DFT results

Q: What does transition-state theory on r²SCAN+rVV10 give for the reaction Si-N + HCl → Si-Cl + H-N of one molecule with one Si-N bond in amorphous Si4O5N2 (at one 1.73 Å bond picked as typical, with the attacked Si bonded to 2 O and 2 N, and the leaving N to 3 Si at angles of 107° and 129° to the bond) (remark: not checked against measurements; a learned potential made the glass; the attacked bond doesn't fully break; no tunnelling or back reaction)?
A: The log10 of the prefactor in s⁻¹ (including the zero-point term, 25 °C) is 12.2, the log10 of the rate constant in s⁻¹ (once the molecule is beside the bond, 400 °C) is -1.8, the log10 of the rate per bond in s⁻¹ (in equilibrium with the gas at 1 bar, 400 °C) is -5.3, the log10 of the prefactor in s⁻¹ (including the zero-point term, 400 °C) is 11.9, the log10 of the rate constant in s⁻¹ (once the molecule is beside the bond, 900 °C) is 4.0 and the log10 of the rate per bond in s⁻¹ (in equilibrium with the gas at 1 bar, 900 °C) is -0.7.

Task: estimate the transition-state theory on r²SCAN+rVV10 result for the reaction Al-O + HF → Al-F + H-O of one molecule with one Al-O bond in a-MgAl₂O₄ (one reaction site chosen for a low transition state: 1.84 Å bond, attacked Al 5-fold coordinated by O, leaving O linked to 2 Al and 1 Mg, making angles of 94° and 141° with the bond) (remark: not checked against measurements; a learned potential made the glass; the attacked bond doesn't fully break; no tunnelling or back reaction).
Answer: log10 of the prefactor in s⁻¹ (including the zero-point term, 25 °C) 13.2, log10 of the prefactor in s⁻¹ (including the zero-point term, 400 °C) 13.2 and log10 of the prefactor in s⁻¹ (including the zero-point term, 900 °C) 13.2

Q: What does transition-state theory on r²SCAN+rVV10 give for the reaction B-C + CH3OH → B-OCH3 + H-C of one molecule with one B-C bond in non-crystalline SiBCN with 8 atom % H (represented by Si₂₈B₂₄N₅₄C₈H₁₀) (for cleavage of one typical 1.6 Å bond between the attacked B center with 2 N and 1 C ligands and a leaving C shared by 2 B and 2 Si at 92, 118 and 121 degrees to that bond) (remark: not checked against measurements; the glass is a bond-switching model; other bonds change too; includes the molecule's move from another atom, where it may react more easily; no tunnelling or back reaction)?
A: The log10 of the prefactor in s⁻¹ (including the zero-point term, 25 °C) is 13.3, the log10 of the prefactor in s⁻¹ (including the zero-point term, 400 °C) is 12.2 and the log10 of the prefactor in s⁻¹ (including the zero-point term, 900 °C) is 11.9.

Q: What does transition-state theory on r²SCAN+rVV10 give for the reaction Si-N + HBr → Si-Br + H-N of one molecule with one Si-N bond in non-crystalline SiOCN with 11 atom % H (represented by Si₄₀O₄₀N₁₈C₁₀H₁₄) (at one 1.75 Å Si–N bond chosen for both a low-energy transition state and a low-energy product, with the attacked Si bonded to 2 O and 2 N and the leaving N bonded to 3 Si at 125° and 126° to the bond) (remark: not checked against measurements; the glass is a bond-switching model; the highest of 2 saddles; rough, as the saddle's unstable mode wasn't resolved; no tunnelling or back reaction)?
A: The log10 of the prefactor in s⁻¹ (including the zero-point term, 900 °C) is 11.3.

Task: estimate the transition-state theory on r²SCAN+rVV10 result for the reaction Al-O + CH3OH → Al-OCH3 + H-O of one molecule with one Al-O bond in a-LaAlO₃ (at one 1.78 Å bond picked for a low transition state and for a low product, with the attacked Al bonded to 4 O, and the leaving O to 3 Al and 1 La at angles of 91°, 92° and 175° to the bond) (remark: not checked against measurements; a learned potential made the glass; other bonds change too; the attacked bond doesn't fully break; no tunnelling or back reaction).
Answer: log10 of the prefactor in s⁻¹ (including the zero-point term, 25 °C) 14.3, log10 of the prefactor in s⁻¹ (including the zero-point term, 400 °C) 13.6 and log10 of the prefactor in s⁻¹ (including the zero-point term, 900 °C) 13.5

Q: What does transition-state theory on r²SCAN+rVV10 give for the reaction Si-O + H2 → Si-H + H-O of one molecule with one Si-O bond in amorphous Si₄₀O₇₀ cell representing SiOₓ at x = 1.75 (one Si–O–Si linkage of 146° picked for low TS energy, reacting bond 1.65 Å, with 2 O and 2 Si on the attacked Si and 2 Si on the leaving O) (remark: not checked against measurements; the glass is a bond-switching model; no tunnelling or back reaction)?
A: The log10 of the prefactor in s⁻¹ (including the zero-point term, 900 °C) is 9.6.

Q: What does transition-state theory on r²SCAN+rVV10 give for the reaction Si-O + CH3OH → Si-OCH3 + H-O of one molecule with one Si-O bond in a-La₂Si₂O₇ (attack at the Si of one SiO4 unit, 1.66 Å bond taken as typical, leaving O shared by 2 Si with a bridging angle of 118°) (remark: not checked against measurements; a learned potential made the glass; other bonds change too; includes the molecule's move from another atom, where it may react more easily; no tunnelling or back reaction)?
A: The log10 of the prefactor in s⁻¹ (including the zero-point term, 25 °C) is 14.5, the log10 of the prefactor in s⁻¹ (including the zero-point term, 400 °C) is 13.6 and the log10 of the prefactor in s⁻¹ (including the zero-point term, 900 °C) is 13.4.

Q: What does transition-state theory on r²SCAN+rVV10 give for the reaction Si-Si + NH3 → Si-NH2 + H-Si of one molecule with one Si-Si bond in Si-rich hydrogenated amorphous silicon nitride (a-SiN:H, 13 at.% H, Si₅₂N₅₆H₁₆ supercell) (one 2.43 Å site chosen for a low transition-state energy, attacked Si having 3 N and 1 Si nearest neighbours, leaving Si having 1 H, 2 N and 1 Si, at angles of 106°, 110° and 117° to the bond) (remark: not checked against measurements; the glass is a bond-switching model; other bonds change too; the highest of 2 saddles; leaves out any barrier to the bond's final parting; a higher saddle may lie on the way; no tunnelling or back reaction)?
A: The log10 of the prefactor in s⁻¹ (including the zero-point term, 25 °C) is 14.6, the log10 of the rate constant in s⁻¹ (once the molecule is beside the bond, 400 °C) is 1.7, the log10 of the rate per bond in s⁻¹ (in equilibrium with the gas at 1 bar, 400 °C) is -3.5, the log10 of the prefactor in s⁻¹ (including the zero-point term, 400 °C) is 13.3, the log10 of the rate constant in s⁻¹ (once the molecule is beside the bond, 900 °C) is 6.3 and the log10 of the rate per bond in s⁻¹ (in equilibrium with the gas at 1 bar, 900 °C) is 0.3.

Task: estimate the transition-state theory on r²SCAN+rVV10 result for the reaction Si-H + NH3 → Si-NH2 + H2 of one molecule with one Si-H bond in hydrogenated amorphous silicon, with 10% H (modelled as H12Si108) (at one 1.5 Å bond picked as typical, with the attacked Si bonded to H at 1.50, Si at 2.35, Si at 2.36 and Si at 2.36 Å, and the leaving H to 1 Si) (remark: not checked against measurements; a learned potential made the glass; the highest of 2 saddles; no tunnelling or back reaction).
Answer: log10 of the prefactor in s⁻¹ (including the zero-point term, 25 °C) 15.4, log10 of the rate constant in s⁻¹ (once the molecule is beside the bond, 400 °C) 11.3, log10 of the prefactor in s⁻¹ (including the zero-point term, 400 °C) 14.0, log10 of the rate constant in s⁻¹ (once the molecule is beside the bond, 900 °C) 12.1 and log10 of the prefactor in s⁻¹ (including the zero-point term, 900 °C) 13.6

Task: estimate the transition-state theory on r²SCAN+rVV10 result for the reaction Si-CH3 + HBr → Si-Br + CH4 of one molecule with one Si-CH3 bond in organosilicate glass (SiCOH) with one methyl group to three Si (modelled as Si30C10O55H30) (at one 1.83 Å bond picked for a low transition state, with the attacked Si bonded to 3 O and 1 C, and the leaving C to 3 H and 1 Si at angles of 110°, 110° and 112° to the bond) (remark: not checked against measurements; the glass is a bond-switching model; no tunnelling or back reaction).
Answer: log10 of the prefactor in s⁻¹ (including the zero-point term, 25 °C) 12.1, log10 of the rate constant in s⁻¹ (once the molecule is beside the bond, 400 °C) 0.0, log10 of the rate per bond in s⁻¹ (in equilibrium with the gas at 1 bar, 400 °C) -5.7, log10 of the prefactor in s⁻¹ (including the zero-point term, 400 °C) 12.1, log10 of the rate constant in s⁻¹ (once the molecule is beside the bond, 900 °C) 5.2 and log10 of the rate per bond in s⁻¹ (in equilibrium with the gas at 1 bar, 900 °C) -1.0

Task: estimate the transition-state theory on r²SCAN+rVV10 result for the reaction Zn-O + CH3OH → Zn-OCH3 + H-O of one molecule with one Zn-O bond in amorphous Zn2SiO4 (at one 1.94 Å bond picked for a low transition state, with the attacked Zn bonded to 4 O, and the leaving O to 1 Si and 2 Zn at angles of 91° and 164° to the bond) (remark: not checked against measurements; a learned potential made the glass; other bonds change too; includes the molecule's move from another atom, where it may react more easily; rough, as the saddle's unstable mode wasn't resolved; the attacked bond doesn't fully break; no tunnelling or back reaction).
Answer: log10 of the prefactor in s⁻¹ (including the zero-point term, 25 °C) 14.0, log10 of the prefactor in s⁻¹ (including the zero-point term, 400 °C) 13.1 and log10 of the prefactor in s⁻¹ (including the zero-point term, 900 °C) 12.8

Task: estimate the transition-state theory on r²SCAN+rVV10 result for the reaction As-As + HF → As-F + H-As of one molecule with one As-As bond in a-As₂Se₃ (single bond picked as typical, 2.46 Å, attacked As with Se/As neighbour counts 2/1, leaving As with Se/As counts 2/1, angles 88° and 105° to the bond) (remark: not checked against measurements; a learned potential made the glass; the highest of 2 saddles; no tunnelling or back reaction).
Answer: log10 of the prefactor in s⁻¹ (including the zero-point term, 900 °C) 12.6